DFT results

The Ni–W exchange defect in WNiP in P6̄2m (charge: 0) was studied in DFT-r2SCAN, where its energy to exchange two nearby atoms equals 0.87 eV.
Al and Ni on each other's sites in La5Ni2Al3 in Cmcm (charge: 0) was studied in DFT-r2SCAN, where its energy to exchange two nearby atoms equals 1.02 eV.
The Al–Lu exchange defect in LuAG in Ia3̄d (charge: 0) was studied in DFT-r2SCAN, where its energy to exchange two nearby atoms equals 3.41 eV.
The Cu–Zn exchange defect in stannite-type copper zinc germanium selenide (charge: 0) was studied in DFT-r2SCAN, where its energy to exchange two nearby atoms equals 0.11 eV.